Computed values

Crystal	Space group	System	Method	Net moment [μB per atom]
Fe₃Co₃Pt₂	Fmmm, orthorhombic	biaxially strained by -2.25% in the (010) plane, cell otherwise fixed	PBEsol	1.63